Calculations on NiPdS4 in C2/c with r2SCAN+rVV10 yield an interband ε2 (3 eV) of 12 and an interband ε2 (5 eV) of 5.0.